Calculated properties

net reaction Ni(PF$_{3}$)$_{4}$(g) + 2SiCl$_{4}$(g) + 4H$_{2}$(g) = NiSi$_{2}$(s) + 4PF$_{3}$(g) + 8HCl(g)
functional: r²SCAN+rVV10//rev-vdW-DF2
remark: this method missed its lab check, putting depositions too far uphill
electronic reaction energy: 7.86 eV
reaction free energy with each gas at 1 bar (200 °C): 3.77 eV
reaction free energy with each gas at 1 bar (300 °C): 2.97 eV
reaction free energy with each gas at 1 bar (400 °C): 2.18 eV

freestanding (111)-oriented ZrO$_{2}$ thin film 5 cation layers thick, cut from the ferroelectric orthorhombic Pca2_1 phase, polarization along c, H$_{2}$O adsorbed on both sides, 2 per side per 46 Å² surface cell
functional: PBEsol on r²SCAN+rVV10 geometries
remark: not checked against measurements; it may have no barrier to the lower form; sensitive to the arrangement of H; only metastable
vacuum level at the polarization's positive face minus that at its negative face: -1.15 eV

pair of Pt(111) electrodes separated by amorphous Al$_{2}$O$_{3}$, Pt atom (bonded to 1 O at 2.08 Å and 9 Pt at 2.72 to 2.98 Å; in the electrode's outer plane) in a stack
functional: r2SCAN
remark: one small model of the interface
Bader charge of Pt (ground state): 0.22 e

fluorine segregated at the Mo(110)∥TiN(001) coincidence interface, interfacial solute density of one atom per 0.84 nm², 12:10 surface cells in coincidence at 26.2°, TiN side strained by -1.9% and -4.1%
functional: r2SCAN
remark: not checked against measurements; an idealized interface, with no sites tried inside the TiN; the fracture surfaces are metastable
free-surface segregation energy from a substitutional site in bulk Mo (negative if bound) (solute on the Mo fracture surface): -5.84 eV

amorphous In-Ga-Zn oxide (In:Ga:Zn = 2:1:2), Ga atom (bonded to 4 O; 3.56 Å from the defect) (the higher in coupling of 2 such) at an O vacancy holding one H (charge +1; as H on metal; the missing O was bonded to 1 In and 2 Ga; nearest metals Ga at 2.1 Å, Ga at 2.4 Å, In at 2.7 Å, Zn at 3.2 Å and Zn at 3.2 Å)
functional: HSE06 on r²SCAN geometries
remark: such values missed their lab check; a learned potential made the glass; the sign means little, as η is near 1
quadrupole coupling C_Q of ⁷¹Ga: 17.5 MHz

Ir$_{3}$Ge$_{7}$ (Im-3m, no. 229), relaxed using the r2SCAN functional
functional: HSE06 + Boltzmann transport with a constant mean free path
remark: the same calculation in r2SCAN missed its lab check; its Fermi surface is small, so slight doping could change this greatly
apparent carrier density from the size of the mean Hall coefficient at 295 K: 0.0172 ×10²² cm⁻³
Hall mobility at 295 K per nm of mean free path: 8.47 cm²/(V s)

clean platinum (111) surface, reaction Ru(dmbd)(CO)3 → Ru(dmbd)(CO)2* + CO* (dissociative adsorption; dmbd = 2,3-dimethylbutadiene), surface supercell of 1.07 nm²
functional: r²SCAN+rVV10
remark: its electronic state is in doubt
Ru-C distance at the transition state (a bond that the reaction breaks): 2.55 Å
lower bound on the transition state's imaginary frequency: 161 cm-1

clean Ge(100) surface with the p(2×2) buckled-dimer reconstruction, one impact of a neutral 25 eV Ar atom, incident along the normal, on a line that passes 0.78 Å from Ge 3.0 Å below the top and 1.28 Å from Ge 4.4 Å below the top, slab at 0 K, depths below the host's highest atom, negative above it
functional: r²SCAN molecular dynamics
remark: one trajectory, not a mean
depth of the projectile (at 1.2 fs): -2.27 Å
depth of the projectile (at 7.1 fs): -1.62 Å
depth of the projectile (at 13 fs): -0.97 Å
depth of the projectile (at 19 fs): -0.32 Å
depth of the projectile (at 25 fs): 0.33 Å
depth of the projectile (at 31.5 fs): 0.97 Å